rutile TiO2 with 1 B for Ti and 1 interstitial H in 16 formula units, lowest arrangement found, stress-free, space group P1, the ideal rutile cell's axes a ≤ b by DFT-LDA (remark: not checked against measurements; the rutile cell can't hold a distortion that may lower it) -> lattice parameter a 4.538 Å, unit-cell edge length b 4.597 Å, lattice constant c 2.904 Å, volume per formula unit 30.29 Å³, maximum lattice angle deviation from 90° 0.3 °
gaseous ZrF2(NMe2), name: (dimethylamido)difluorozirconium by binary-encounter-Bethe (BEB) theory on G0W0 levels//ωB97X-D3(BJ) (remark: not checked against measurements) -> σ_ion (total, electron impact, 50 eV) 14.0 Å², σ_ion (total, electron impact, 70 eV) 15.2 Å², σ_ion (total, electron impact, 100 eV) 15.2 Å², σ_ion (total, electron impact, 200 eV) 12.6 Å², σ_ion (total, electron impact, 500 eV) 7.66 Å², σ_ion (total, electron impact, 1000 eV) 4.72 Å²
silicon vacancy defect on the (101)-oriented surface of ThSi2-type LaSi2 terminated by Si atoms, unreconstructed surface by r2SCAN meta-GGA (remark: not checked against measurements; its lowest form is 2 × Si vacancy plus Si adatom; a lower form of the defect may exist; may not be converged with the cell's size; uses lower magnetic states in which it wasn't relaxed; another, rearranged cut of this plane is lower; this ideal face wouldn't be stable in equilibrium) -> Vineyard pre-exponential factor of the jump rate along [010] 10 THz, magnitude of the imaginary mode frequency at the saddle point for the hop along [010] 1.8 THz
alpha-cristobalite SiO2 (101) surface carrying 4.9 × 10¹⁴ single silanols/cm², band of the bend of OH bonded to Hf and Si (one mode per cell) at the reacting site before the step O-HfBr3* + H2S → O-HfBr2(SH)* + HBr (earlier: HfBr4 binds at O-H and loses Br as HBr), 1.6 nm² per periodic cell by r²SCAN+rVV10 (remark: not checked against measurements) -> surface-normal component of the infrared intensity per cell 99 km/mol
β-Si3N4(0001) with 6.0 NH2 and 6.0 NH per nm², reaction Co(CO)3(NO) → Co(CO)2(NO)* + CO (neutral ligand's displacement), 1.50 nm² cell by RPBE//r²SCAN+rVV10 (remark: not checked against measurements) -> adsorption energy before reaction (negative if bound) 0.25 eV, reaction energy ΔE, separated reactants → separated products 0.87 eV, energy of reaction from isolated reactants to adsorbed products, before any product desorbs 1.03 eV, desorption energy E_des (gaseous product) -0.17 eV
4H-carborundum, P(Si)–Cl(C), 4H host, defect with charge +2 and Cs point-group symmetry by r2SCAN meta-GGA -> average P–C bond length over 3 bonds to the defect P 1.806 Å, total spin magnetic moment 0 μ_B
Co(CO)3(NO)* → Co(CO)3* + NO* step on a mixed Co/Si-terminated CoSi(100) slab carrying 5.1 co-adsorbed CH3 per nm², slab cell with a surface area of 1.17 nm² by harmonic transition-state theory on rev-vdW-DF2 (remark: this method missed its lab check on clean surfaces' barriers; the surface itself rearranges; the layer rearranges into a higher form than its reference, and a lower one may exist; an adsorbed state may be short-lived; the barrier may be too high, as the path starts above the reactants' lowest state; the saddle has no imaginary mode on a rigid slab; may be too fast, as any rise to the separated fragments isn't counted; further bonds break past the saddle) -> lg(k_fwd/s⁻¹) at 200 °C 7.6, lg(k_fwd/s⁻¹) at 300 °C 8.4, lg(k_fwd/s⁻¹) at 400 °C 8.9
dissociation of adsorbed MoF6 into adsorbed MoF5 and F on Cl-covered, Si-terminated tetragonal MoSi2(112) (6.5 Cl nm⁻²), slab cell with a surface area of 1.24 nm² by harmonic transition-state theory on r²SCAN+rVV10//rev-vdW-DF2 (remark: the same calculation in rev-vdW-DF2 missed its lab check on clean surfaces' barriers; the surface itself rearranges; the layer rearranges into a higher form than its reference, and a lower one may exist; may include a further rebuilding of the surface; any barrier to entering the layer is left out; may be too fast, as any rise to the separated fragments isn't counted) -> log₁₀ of the reaction probability per gas-surface collision at 300 °C, without blocking by the layer 0.0
clean (10-10) surface of AlN, N atom (bonded to 2 C and Hf) of intact adsorbed Hf(NMe2)4, coverage = 0.59/nm2 by PBEsol ΔSCF on r²SCAN+rVV10 geometries (remark: not checked against measurements; partly dissociated, with a bond stretched by over 18%) -> N 1s core-level shift with respect to N bound to 2 C and Hf in gas-phase Hf(NMe2)4 0.13 eV
molybdenum (Im-3m, #229), cleavage fracture on a (100) plane decorated with Te_Mo substitutional defects, 1 Te per 4 primitive in-plane unit cells (planar density 2.52 × 10¹⁴ cm⁻²), electrically neutral cell, fracture plane between layers initially 1.58 Å apart by r2SCAN meta-GGA (remark: not checked against measurements; r2SCAN probably overstates the clean faces' magnetism) -> W_sep(with Te) − W_sep(pure) per Te atom for rigid cleavage -3.57 eV, maximum traction under rigid separation 34.9 GPa, peak traction change Δσ_max/σ_max,0 relative to the pure crystal -18.5 %
dysprosium(III) oxide (Ia-3, #206), Pt(i) center by HSE06 hybrid DFT (remark: a lower state may be missing; spin-orbit coupling matters here, and is left out; less sure for a partly filled d or f shell; the host's gap may be too narrow; this method missed its lab check) -> (0/2+) thermodynamic transition level above the valence band edge 2.46 eV, (0/2+) thermodynamic transition level below the conduction band edge 3.00 eV, (2−/0) thermodynamic transition level above the valence band edge 3.95 eV, (2−/0) thermodynamic transition level below the conduction band edge 1.51 eV
As on Si's site near the interface of SiO2 on Si0.75Ge0.25(001) strained to Si, 1.2 Å from interface 1 in a-SiO2, coordinated by 4 O by TASK (remark: one site in one model; one charge is only metastable; includes a wider rearrangement of the stack; the defect moves or rebonds away from this site; the same calculation in HSE06 missed its lab check) -> thermodynamic charge transition level ε(0/-1) referenced to the Si0.75Ge0.25 valence band maximum -0.04 eV